First-principles data

BaTaS<sub>3</sub>(10-10) slab (P6<sub>3</sub>/mmc, no. 194), 17.6 Å film by GGA-PBEsol → vacuum work function 3.10 eV
Cd<sub>5</sub>HgS<sub>6</sub>(010) slab (Cm, no. 8), 18.9 Å film by PBE0@PBE → theoretical energy gap 2.64 eV
ordered Zr<sub>0.25</sub>Ti<sub>0.75</sub>N(010) slab (C2/m, no. 12), 7.6 Å film by GGA-PBEsol → E<sub>surf</sub> 2.95 J/m^2
ordered RuGe<sub>0.5</sub>Si<sub>0.5</sub>(100) slab (P2<sub>1</sub>, no. 4), 14.4 Å film by PW91 (remark: doubtful: it includes the strain energy of another functional's geometry) → E<sub>surf</sub> 1.74 J/m^2